Within optB86b-vdW, VAlO3 (R-3) (remark: doubtful: the average over energy may be far from the value at the Fermi level itself, and can even change the other way) is found to have a density of states within about 0.2 eV of the Fermi level of 0.535 states/eV per atom.
Ta2GaAl (Pmmm) (-2.25% biaxial strain in the (001) plane) was studied in PBEsol, where its density of states within about 0.2 eV of the Fermi level equals 0.397 states/eV per atom, its mean Fermi velocity equals 5.705 10⁵ m/s, its energy relative to the unstrained cell equals 21.11 meV/atom and its mean in-plane stress, positive in tension equals -9.279 GPa.
Within PBEsol, a sheet of TaMoTe4 is found to have a density of states within about 0.2 eV of the Fermi level of 0.738 states/eV per atom.
Within rSCAN, zinc phosphide (Zn3P2) (Pn-3m) is found to have a density of states within about 0.2 eV of the Fermi level of 0.084 states/eV per atom.
Zr2CrB2 (P4/mbm) (constrained to the Nb2CrB2 lattice) was studied in PBE, where its density of states within about 0.2 eV of the Fermi level equals 0.635 states/eV per atom, its spin polarisation near the Fermi level equals -11.00 % and its largest spin moment on one atom equals 0.310 μB.
Within optB88-vdW, InGa2AlSe6 (R3) (remark: doubtful: the k-mesh, or the interpolation on it, may be too coarse) is found to have a density of states within about 0.2 eV of the Fermi level of 0.023 states/eV per atom.
ZnCNi3 (Pm-3m) was studied in PBEsol, where its density of states within about 0.2 eV of the Fermi level equals 0.808 states/eV per atom.
Within PBEsol, Co2PtPdSi4 (Pm) is found to have a density of states within about 0.2 eV of the Fermi level of 0.266 states/eV per atom.